Calculated properties

| crystal | case | method | remark | thermodynamic transition level ε(-3/-4) relative to the 4H-SiC valence band maximum [eV] | E_C − ε(-3/-4) of 4H-SiC [eV] | Fermi level above the amorphous SiO2 VBM at which charge states -3 and -4 have equal formation energy [eV] | energy from the -3/-4 transition level up to the amorphous SiO2 CBM [eV] |
|---|---|---|---|---|---|---|---|
| a Si vacancy near the interface of SiO2 on the polar faces of 4H-SiC (model 4) | 1.3 Å into the 4H-SiC from interface 2, the C face, (000-1), of 4H-SiC against SiO2, at a site bonded to 4 C | hybrid DFT (HSE06) | one site in one model; one charge is only metastable; this method missed its lab check | 4.47 | -1.33 | 6.97 | 0.51 |